methylated amorphous SiO2 (a model of SiOCH), with 2.8 Si-CH3 and 1.4 OH per nm², reaction [C2H3O2]* + Ta(NMe2)5 → NMe2* + [C2H3O2]Ta(NMe2)4 (Ta(NMe2)5 = pentakis(dimethylamido)tantalum) at a full inhibitor layer of acetic acid (bound by AcOH + OH* → C2H3O2* + H2O; 0.7 per nm²), 1.45 nm² cell, gas at 10 Pa by transition-state theory on ωB97M-V//r2SCAN+rVV10 (remark: not checked against measurements; one patch of a glass that a learned potential made; the slab may have a lower form; with estimated vibrations) → log10 of the rate constant of the reaction from the adsorbed state in s⁻¹ (250 °C) -4.7
bare Ru(0001), reaction Hf(OtBu)4 → Hf(OtBu)3* + OtBu* (Hf(OtBu)4 = tetrakis(tert-butoxo)hafnium) at a full inhibitor layer of ethanol (bound by EtOH → C2H5O* + ½ H2; 5.7 per nm²), 1.57 nm² cell, gas at 10 Pa by transition-state theory on rev-vdW-DF2//r2SCAN+rVV10 (remark: not checked against measurements; from a constrained structure, not a true saddle; the inhibitors move aside, over an unknown barrier; with estimated vibrations) → log10 of the rate constant of the reaction from the adsorbed state in s⁻¹ (250 °C) -25.6
bare Cu(111), reaction RuO4 → RuO3* + O* at a full inhibitor layer of butylamine (bound by BuNH2 → C4H10N* + ½ H2; 6.1 per nm²), 1.48 nm² cell, gas at 10 Pa by transition-state theory on rev-vdW-DF2//r2SCAN+rVV10 (remark: not checked against measurements; from a constrained structure, not a true saddle; the adsorbed precursor is ionized, so this holds only at about one per cell; the rate leaves out the wait in a deeper state, so may be far too fast; the top may be a constrained point on the way into the layer; with estimated vibrations) → log10 of the rate constant of the reaction from the adsorbed state in s⁻¹ (250 °C) -5.5
amorphous HfO2 surface with an OH density of 6.7 nm⁻², reaction O-[C6H11]* + Hf(NMe2)4 → O-Hf(NMe2)3* + [C6H11]NMe2 (Hf(NMe2)4 = tetrakis(dimethylamido)hafnium) at a full inhibitor layer of 3-hexyne (bound by hexyne + H* → C6H11*; 2.5 per nm²), less one molecule per cell,, 1.19 nm² slab cell, gas phase at 10 Pa by transition-state theory on ωB97M-V//r2SCAN+rVV10 (remark: not checked against measurements; an unconfirmed saddle; one patch of a glass that a learned potential made; with estimated vibrations) → log10 of the rate constant of the reaction from the adsorbed state in s⁻¹ (250 °C) -2.3
non-crystalline Si3N4 with 4.3 surface NH2 and 4.3 surface NH per square nanometer, reaction [C6H5S]* + HfCl4 → Cl* + [C6H5S]HfCl3 at a full inhibitor layer of benzenethiol (bound by PhSH + NH2* → C6H5S* + NH3; 3.4 per nm²), less one molecule per cell,, 1.16 nm² slab cell, gas phase at 10 Pa by transition-state theory on ωB97M-V//r2SCAN+rVV10 (remark: not checked against measurements; an unconfirmed saddle; its edge-sharing tetrahedra may be unusually reactive; one patch of a glass that a learned potential made; the slab has a lower form; with estimated vibrations) → log10 of the rate constant of the reaction from the adsorbed state in s⁻¹ (250 °C) -5.3
bare W(110), reaction HfCp(NMe2)3 → Hf(C5H5)(NMe2)2* + NMe2* (HfCp(NMe2)3 = (cyclopentadienyl)tris(dimethylamido)hafnium) at a full inhibitor layer of acetic acid (bound by AcOH → C2H3O2* + ½ H2; 7.4 per nm²), 1.48 nm² cell, gas at 10 Pa by transition-state theory on optB88-vdW//r2SCAN+rVV10 (remark: not checked against measurements; from a constrained structure, not a true saddle; the inhibitors move aside, over an unknown barrier; with estimated vibrations) → log10 of the rate constant of the reaction from the adsorbed state in s⁻¹ (250 °C) -67.8
amorphous TiO2 with 4.1 OH per nm², reaction Ru(EtCp)2 → Ru(EtCp)* + EtCp* (Ru(EtCp)2 = bis(ethylcyclopentadienyl)ruthenium), 1.46 nm² cell, gas at 10 Pa by transition-state theory on optB88-vdW//r2SCAN+rVV10 (remark: r2SCAN+rVV10 missed its lab check on sticking probabilities; a higher saddle may lie on the way; one patch of a glass that a learned potential made; the saddle covers only part of the step; the saddle may be that of another motion; with estimated vibrations) → log10 of the rate constant of the reaction from the adsorbed state in s⁻¹ (250 °C) -17.0
Si(100)-(2×1), with one H on each dimer atom, reaction SiH3(NSi2H6) → SiH3* + NSi2H6* (opening one of the surface's Si-Si bonds), 1.18 nm² cell, gas at 10 Pa by transition-state theory on HSE06-D3(BJ)//r2SCAN+rVV10 (remark: r2SCAN+rVV10 missed its lab check on sticking probabilities; with estimated vibrations) → log10 of the rate constant of the reaction from the adsorbed state in s⁻¹ (250 °C) -5.6
amorphous Al2O3 surface with an OH density of 7.2 nm⁻², reaction MoCl5 → MoCl4* + Cl* at a full inhibitor layer of HCOOH (bound by HCOOH + OH* → CHO2* + H2O; 4.5 per nm²), less one molecule per cell,, 1.11 nm² slab cell, gas phase at 10 Pa by transition-state theory on HSE06-D3(BJ)//r2SCAN+rVV10 (remark: not checked against measurements; from a constrained structure, not a true saddle; one patch of a glass that a learned potential made; the slab has a lower form; with estimated vibrations) → log10 of the rate constant of the reaction from the adsorbed state in s⁻¹ (400 °C) -3.5
amorphous Si2N2O substrate exposing 1.7 NH2, 3.4 OH and 3.4 NH sites per square nanometer, reaction SiCl4 → SiCl3* + Cl*, 1.18 nm² slab cell, gas phase at 10 Pa by transition-state theory on optB88-vdW//r2SCAN+rVV10 (remark: r2SCAN+rVV10 missed its lab check on sticking probabilities; its edge-sharing tetrahedra may be unusually reactive; one patch of a glass that a learned potential made; the slab has a lower form; with estimated vibrations) → log10 of the rate constant of the reaction from the adsorbed state in s⁻¹ (250 °C) 5.3
bare TiN(100), reaction Mo(PhEt)2 → Mo(PhEt)* + PhEt* (Mo(PhEt)2 = bis(ethylbenzene)molybdenum) at a full inhibitor layer of pyridine (bound by pyridine → C5H4N* + ½ H2; 4.5 per nm²), less one molecule per cell,, 1.78 nm² cell, gas at 10 Pa by transition-state theory on optB88-vdW//r2SCAN+rVV10 (remark: not checked against measurements; from a constrained structure, not a true saddle; with estimated vibrations) → log10 of the rate constant of the reaction from the adsorbed state in s⁻¹ (250 °C) -37.1